First-principles data

dissociation of adsorbed NCH₂CHN into adsorbed CH₂CHN and N on the Al/Ni-terminated NiAl(110) surface by optB88-vdW//rev-vdW-DF2 (remark: not checked against measurements) → reaction energy (each species adsorbed separately) 0.20 eV
amorphous TiO₂ with 4.1 OH/nm², reaction O-H* + Mo(NtBu)2(NMe2)2 → O-Mo(NtBu)(NHtBu)(NMe2)2* (Mo(NtBu)2(NMe2)2 = bis(tert-butylimido)bis(dimethylamido)molybdenum), 1.46 nm² periodic slab model by HSE06-D3(BJ)//r²SCAN+rVV10 (remark: r2SCAN+rVV10 missed its lab check on barriers; one patch of a glass that a learned potential made) → activation barrier (from the adsorbed state) 0.29 eV, transition-state energy (relative to the separated reactants) -1.53 eV
Si-doped orthorhombic Pbcn HfO₂ with 6.25% of cation sites doped, Hf₃₀Si₂O₆₄ SQS supercell, one configuration, matched to the polar phase's (111) plane at +3% biaxial strain, own lowest-energy orientation by HSE06 on r²SCAN+rVV10 geometries (remark: not checked against measurements) → calculated band gap (counting any defect levels) 6.34 eV
α-Al2O3 (R-3c), Ca on Al's site, net spin 3 μB at charge +2 and 2 μB at charge +1 by r2SCAN (remark: the spin is unsure; one charge would lose its carrier to a band; such barriers missed their lab check, and real ones can be far lower) → classical capture barrier from the configuration-coordinate curves (hole capture at charge +1) 0.31 eV
gaseous MnOBr2, name: dibromooxomanganese by ωB97X-D3(BJ) → zero-point energy 0.125 eV
cyclo[CCHCHCHCH] adsorbate on the Al-terminated (100) surface of RuAl by rev-vdW-DF2 → net Bader charge on the adsorbate -1.53 e, work function change on adsorption (one adsorbate per 1.07 nm²) 0.31 eV, highest harmonic wavenumber of the adsorbate 3117 cm-1
BuPO3H2 adsorbed on amorphous SiO2 with 4.1 F per nm², coverage 0.69 per nm², intact by rev-vdW-DF2//r²SCAN+rVV10 (remark: not checked against measurements; one small patch, and a learned potential made the glass; the surface is metastable, as it has a lower form) → adsorption energy (negative if bound) -1.17 eV
amorphous In-Ga-Zn-O (In:Ga:Zn = 1:1:4), Zn atom (bonded to 4 O at 1.91 to 2.06 Å), defect-free quenched configuration #2 by r²SCAN with semicore states (remark: such values missed their lab check; a learned potential made the glass) → quadrupole coupling C_Q of ⁶⁷Zn 23.6 MHz
amorphous Zr2Al2O7, reaction Al-O + H2O → Al-OH + H-O of one molecule with one Al-O bond, at one 1.79 Å bond picked for a low product, with the attacked Al bonded to 4 O, and the leaving O to 2 Al and 1 Zr at angles of 112° and 135° to the bond by PBE0-D3(BJ) on r²SCAN+rVV10 geometries (remark: a learned potential made the glass) → calculated gap of the cell at Γ (before the molecule comes) 6.10 eV
amorphous organosilica (SiCOH) with a quarter of its siloxane linkages replaced by Si-CH₂-Si (represented by Si₃₂C₁₆O₄₈H₃₂), reaction Si-O + NH3 → Si-NH2 + H-O of one molecule with one Si-O bond, single representative site, Si-O length 1.64 Å, attacked Si coordination 2 O + 2 C, leaving O coordination 2 Si, Si-O-Si angle 131 deg, intact molecule beside the bond by r²SCAN+rVV10 (remark: the glass is a bond-switching model) → distance from the attacked Si to the leaving O 1.64 Å, distance from the attacked Si to the molecule's N 4.30 Å, distance from the molecule's N to the transferred H 1.02 Å, distance from the leaving O to the transferred H 4.08 Å
a-InZnO (In:Zn = 1:3), In atom (with a share of the trapped electrons; neighbours O at 2.10, 2.10, 2.11 and 2.11 Å; nearest metal Zn at 2.95 Å; 2.48 Å from the defect) at an O vacancy (charge 0; the missing O was bonded to 2 In and 2 Zn; nearest metals In at 1.7 Å, Zn at 2.3 Å, In at 2.5 Å, Zn at 2.6 Å and Zn at 3.1 Å) by r²SCAN ΔSCF (remark: not checked against measurements; a learned potential made the glass; it may ionize in a larger cell; includes a lasting rearrangement of the glass) → core-level In 3d binding-energy shift (relative to its element's mean in the defect-free film) 0.09 eV
gas-phase dissociative ionization e⁻ + GeMeI2 → GeMeI⁺ + I + 2 e⁻ by PBE0-D3(BJ)//ωB97X-D3(BJ) (remark: not checked against measurements) → thermochemical threshold energy at 0 K 9.96 eV
(213̄0)-plane 180° domain wall of wz-BeO, IDB* wall with one kink per 2.5 unit cells, moving by kink propagation, +4% biaxial strain in the basal plane by r²SCAN+rVV10 (remark: not checked against measurements) → wall energy 216.3 mJ/m², barrier for the whole wall to move one step 162.0 mJ/m², field that removes the barrier for the whole wall to move at 0 K 29 MV/cm, change in polarization across the wall 227.7 μC/cm²
bare copper(111), reaction HfI4 → HfI3* + I* at a full inhibitor layer of butanethiol (bound by BuSH → C4H9S* + ½ H2; 6.1 per nm²), 1.48 nm² periodic slab model by r²SCAN+rVV10 (remark: not checked against measurements; a product has no bond to the surface, and might desorb; includes a rearrangement of the surface; the inhibitors move aside, over an unknown barrier) → reaction energy (from the separated reactants to the adsorbed products) -0.15 eV
amorphous In-Ga-Zn-O (In:Ga:Zn = 10:1:1), O atom (bonded to 4 In; 2.65 Å from the defect) at interstitial H (charge -1; as H on metal; nearest metals In at 1.9 Å, In at 2.2 Å, In at 2.6 Å, In at 3.2 Å and In at 3.3 Å) by r2SCAN (remark: not checked against measurements; a learned potential made the glass; usually not the lowest form at this charge; without the cell's charged background, about 0.2 eV higher per unit of positive charge; with the core hole its sign may differ) → initial-state O 1s binding-energy shift (relative to its element's mean in the defect-free film) -0.08 eV, initial-state O 1s binding-energy shift (relative to the same atom without the defect) -0.17 eV
transition state of the gas-phase reaction HfCpCl3 + Si(OH)2(OSiH3)2 → Hf(OSi(OH)(OSiH3)2)Cl3 + CpH, singlet path; second reactant: a molecular model of a geminal silanol; surface modeled: silica by ωB97X-D3(BJ) (remark: another of the model's groups binds in the highest saddle, which may lie too low) → magnitude of the imaginary frequency 1317 cm-1, Hf-O distance (additional bond between the two reactants) 2.37 Å, Hf-O Mayer bond order (additional bond between the two reactants) 0.27, total Hirshfeld charge on the first reactant's atoms -0.06 e
a-InGaZnO₄ model prepared by cooling at 3 K/ps, Zn atom (bonded to 5 O at 1.95 to 2.18 Å), defect-free quenched configuration #8 by LAK on r²SCAN geometries (remark: such values missed their lab check; a learned potential made the glass) → quadrupole coupling C_Q of ⁶⁷Zn 19.6 MHz
single Bi atom on a freestanding h-BN sheet, one layer thick, with one N atom removed by HSE06+rVV10 on r²SCAN+rVV10 geometries (remark: not checked against measurements) → barrier to pass through the sheet from where it lands (from above) 7.72 eV, barrier to pass through the sheet from where it lands (from below) 7.72 eV
amorphous Si3N4 with 4.3 NH2 and 4.3 NH per nm², (cyclopentadienyl)tris(dimethylamido)hafnium adsorbed on a full inhibitor layer of 2,2,6,6-tetramethyl-3,5-heptanedione (enol) (bound by Hthd + NH2* → C11H19O2* + NH3; 1.7 per nm²), less one molecule per cell,, 1.16 nm² cell by ωB97M-V//r²SCAN+rVV10 (remark: not checked against measurements; one patch of a glass that a learned potential made; the reference layer relaxed to a lower form; the slab has a lower form) → molecular adsorption energy (negative if bound) -1.07 eV
free-standing HfO₂ slab (parent phase: polar orthorhombic Pca21, orientation: (101), cation layers: 8), polar axis ∥ c, 1×2 cell (73 Å²), OH⁻ adsorption on the (+) face and H⁺ adsorption on the (−) face, 1 each per cell by PBEsol on r²SCAN+rVV10 geometries (remark: not checked against measurements) → energy of the crystal that it was cut from relative to the bulk monoclinic (P21/c) phase 60.0 meV per cation
amorphous In-Ga-Zn-O (In:Ga:Zn = 4:2:3), O atom (neighbours Ga at 1.83 Å (which has 4 O), In at 2.11 Å (5 O), In at 2.14 Å (5 O)), pristine structure from quench run 2, 1 eV line broadening, absolute energy scale set by the measured peak of ZnO by r²SCAN with half a core hole (remark: such values missed their lab check; a learned potential made the glass) → onset of the O K-edge absorption (where the cross-section reaches 0.25 Mb) 531.59 eV, centroid of the O K-edge absorption (over 528 to 548 eV) 538.41 eV, peak energy of the O K-edge absorption (1st of 3 peaks) 532.7 eV, peak energy of the O K-edge absorption (2nd of 3 peaks) 534.9 eV, peak energy of the O K-edge absorption (3rd of 3 peaks) 538.6 eV
SiH3(NiPr2) adsorbed on bare Ge(100), with buckled dimers (p(2×2)), coverage 0.78 per nm², intact by RPBE-D3//r²SCAN+rVV10 (remark: the same calculation in r2SCAN+rVV10 missed its lab check) → adsorption energy (negative if bound) -0.69 eV
bond-cleaving attack of HF, accompanied by H₃PO₄, on the Si–N bond of the Si3N4 cluster model Si(NHSiH₃)₂F-NHSiH₃ in water, associative reaction path, 1 M etchant as a preformed complex, 3 added explicit waters by LC-ωPBE-D3(BJ)/SMD//B3LYP-D4 (remark: this method missed its lab check; the change with temperature is unreliable; ωB97M-V's Si-N barriers are far below those from measured etch rates) → log10 of the Eyring rate per bond in s⁻¹ (80 °C, 1 mol/L of preassociated etchant) 1.4, log10 of the Eyring rate per bond in s⁻¹ (160 °C, 1 mol/L of preassociated etchant) 3.8
ring-C6 adsorbed on Co/Si-terminated CoSi(100), ring-C6: a ring of bare carbon atoms by r²SCAN+rVV10//rev-vdW-DF2 (remark: the same calculation in rev-vdW-DF2 missed its lab check; the surface itself rearranges; the slab's lower magnetic state isn't used) → formation energy (against CH4(g) and H2(g)) 13.54 eV